MgHfFe4 (F-43m) by PBEsol => magnetic moment 0.9 μ_B/atom
Nb4Ag3 (P6/mmm) by HSE06 => incompressibility 158 GPa
BaCaH2O2At2 (Cm) by r2SCAN => minimum optical phonon frequency ω_min at the Γ point (imaginary modes negative) 30.22 1/cm
MgCd2Zn2Te5 (R3m) by r2SCAN => calculated minimum direct band gap 1.486 eV
Nb3C2 (P4/mbm), keeping the Nb3B2 lattice by HSE06 => calculated bandgap energy 0.0 eV
NbMo2C (Cmcm) by r2SCAN => density 9.276 g/cc, mean NN distance 2.295 Å, cell length a 3.128 Å, unit cell dimension b 9.281 Å, cell parameter along the c axis 7.322 Å, average Mo-site bond length (5 nearest neighbors) 2.435 Å
Ir3Ni (R-3m) by WC => magnetic moment 0.0 μ_B/atom
Ca2BiSb2 (Immm), -1.2% biaxial strain in the (100) plane by PBEsol => minimum optical phonon frequency ω_min at the Γ point (imaginary modes negative) 45.59 1/cm
NaFeS3 (R-3) by vdW-DF3-opt1 => minimum optical phonon frequency ω_min at the Γ point (imaginary modes negative) 75.58 1/cm
V2ZnPd5 (I4/mmm) by vdW-DF2 => mean density of states in a window of roughly ±0.2 eV centred on E_F 1.217 states/eV per atom, spin polarization near E_F 88.79 %, maximum spin magnetic moment on a single atom 2.012 μB
BaZrN2 (R-3m) by HSE06 (remark: doubtful: it includes the strain energy of another functional's geometry) => energy relative to the P4/nmm phase 196.8 meV atom⁻¹
zinc-blende GaBi (F-43m) by HSE06 => calculated bandgap energy 0.0 eV
CsZnP (P6_3/mmc) by PET-OMat-S (machine-learned potential) => polycrystalline shear modulus in the Voigt-Reuss-Hill approximation 21.26 GPa, E_Hill 52.13 GPa, elastic tensor component C11 86.88 GPa, elastic tensor component C12 22.62 GPa, elastic tensor component C13 6.91 GPa, elastic tensor component C33 52.41 GPa
Hf2PtSe3STe2 (Cm), under biaxial strain of +1% in the (001) plane by r2SCAN+D3(BJ) => cell length a 19.20 Å, unit cell dimension b 3.833 Å, cell parameter along the c axis 6.262 Å, density 7.759 g/cc, mean NN distance 2.585 Å, minimum first-shell coordination distance d_min of Te 2.690 Å
ZnCd3SSe2Te (P1) by PET-OMat-S (machine-learned potential) => polycrystalline shear modulus in the Voigt-Reuss-Hill approximation 17.58 GPa, E_Hill 46.76 GPa, highest Γ-point phonon frequency of the simulation cell 258.1 1/cm, mixing enthalpy with respect to I-4 Zn4SSe2Te and I-4 Cd4SSe2Te 4.332 meV atom⁻¹, Hill-averaged Poisson ratio 0.330, aggregate compressional wave velocity V_P 3.647 km s⁻¹
Sc2Rh2Zn (Immm) by optB88-vdW (remark: doubtful: it includes the strain energy of another functional's geometry) => E_f -0.8 eV per atom
KRuF6 (R-3) by PBEsol (remark: without LO-TO splitting) => maximum zone-center phonon frequency (no LO-TO splitting) 646 1/cm
HgAlSI (P3m1) by DD-RSH-CAM => calculated bandgap energy 2.1 eV
LaYCu2O4 (P-3m1) by AM05 (remark: doubtful) => harmonic average of the effective mass of holes over crystal directions 2.247 m_0
NiGeO3 (R-3) by PBEsol (remark: doubtful) => harmonic average of the effective mass of holes over crystal directions 5.072 m_0
Zr2AuZn (Pmm2) by PBEsol => incompressibility 123 GPa
NiCu3Ag2 (P-3m1), -1% uniaxial strain along [0001] by optB88-vdW => V/N 14 Å3/atom
Sc2TiGeN (P4/mmm) by BEEF-vdW (remark: doubtful: it includes the strain energy of another functional's geometry) => E_f -1.0 eV per atom
CaZnOSe (P6_3mc) by PBEsol+D3 => E_f -1.9 eV per atom